{"formula": "amorphous Sb52Sn12Te36", "xc": "r2SCAN+rVV10", "remark": "a learned potential made the glass", "specific mass [g/cc]": 6.13}
{"formula": "amorphous indium tungsten silicon oxide (W/(In+W+Si) = 0.13, Si/(In+W+Si) = 0.08)", "xc": "r2SCAN+rVV10", "remark": "a learned potential made the glass", "Cahill-Pohl lower limit to the thermal conductivity at 300 K [W/(m·K)]": 0.82, "high-temperature k_min from the Cahill model [W/(m·K)]": 0.90, "longitudinal sound velocity [km/s]": 4.50, "transverse sound velocity [km/s]": 2.30}
{"formula": "amorphous Si-Sr-O-N (cation ratio Si:Sr = 95:5, N/(N+O) = 0.93)", "xc": "r2SCAN+rVV10", "remark": "a learned potential made the glass", "Cahill-Pohl lower limit to the thermal conductivity at 300 K [W/(m·K)]": 1.5, "high-temperature k_min from the Cahill model [W/(m·K)]": 2.2, "longitudinal sound velocity [km/s]": 9.48, "transverse sound velocity [km/s]": 5.48}
{"formula": "amorphous ZrO (atomic ratio Zr:O = 33.3:66.7)", "case": "substitutional Bi impurity at the Zr site", "xc": "HSE06", "remark": "this method missed its lab check; a learned potential made the glass", "trap level σ over sites (vertical transition +1 → 0, energies from Ev) [eV]": 0.37, "trap level σ over sites (vertical transition 0 → +1, energies from Ev) [eV]": 0.30, "trap level σ over sites (vertical transition 0 → -1, energies from Ev) [eV]": 0.32, "trap level σ over sites (vertical transition -1 → 0, energies from Ev) [eV]": 0.27, "trap level σ over sites (vertical transition -2 → -1, energies from Ev) [eV]": 0.49}
{"formula": "amorphous Sb–P–Se (40 at.% Sb, 9 at.% P and 51 at.% Se)", "xc": "r2SCAN+rVV10", "remark": "a learned potential made the glass", "average Born effective charge of P [e]": -0.43, "average Born effective charge of Sb [e]": 2.93, "average Born effective charge of Se [e]": -2.20}
{"formula": "amorphous AlN (atomic ratio Al:N = 50:50)", "case": "substitutional Ta impurity at the Al site, site average, Fermi energy at the valence-band edge, relative to body-centred cubic tantalum and face-centred cubic aluminum", "xc": "r2SCAN", "remark": "the same calculation in HSE06 failed its lab check in oxides; a learned potential made the glass", "defect formation energy E_f in the +2 charge state [eV]": -0.58, "defect formation energy E_f in the +1 charge state [eV]": 0.94, "defect formation energy E_f in the 0 charge state [eV]": 2.89, "defect formation energy E_f in the -1 charge state [eV]": 5.52}
{"formula": "amorphous BAlSiOx (B:Al:Si = 64:22:14)", "xc": "r2SCAN", "remark": "a learned potential made the glass", "static relative permittivity": 4.229}
{"formula": "amorphous ZrTaOx (Zr:Ta = 60:40)", "xc": "r2SCAN+rVV10", "remark": "a learned potential made the glass; this method failed its lab check; its conductivities tend to be low", "κAF at 600 K [W/(m·K)]": 1.05}
{"formula": "amorphous Ge–Te–Se–S (14 at.% Ge, 34 at.% Te, 30 at.% Se and 22 at.% S)", "xc": "r2SCAN with HSE06's shift", "remark": "a learned potential made the glass; this method failed a lab check: Tauc gap, between like materials", "calculated optical band gap (Tauc) [eV]": 1.043}
{"formula": "amorphous Ta64Mg36 oxide", "xc": "r2SCAN", "remark": "a learned potential made the glass", "static relative permittivity": 16.096}
{"formula": "amorphous SiPOx (Si:P = 71:29)", "xc": "r2SCAN+rVV10", "remark": "a learned potential made the glass", "vibrational specific heat (harmonic, T = 100 K) [J/g·K]": 0.265, "vibrational specific heat (harmonic, T = 150 K) [J/g·K]": 0.412, "vibrational specific heat (harmonic, T = 200 K) [J/g·K]": 0.537, "vibrational specific heat (harmonic, T = 250 K) [J/g·K]": 0.642, "vibrational specific heat (harmonic, T = 300 K) [J/g·K]": 0.731, "vibrational specific heat (harmonic, T = 400 K) [J/g·K]": 0.868}
{"formula": "amorphous ZnGaSnWOx (Zn:Ga:Sn:W = 50:23:15:12)", "xc": "r2SCAN+rVV10", "remark": "a learned potential made the glass", "vibrational specific heat (harmonic, T = 500 K) [J/g·K]": 0.495, "vibrational specific heat (harmonic, T = 600 K) [J/g·K]": 0.511}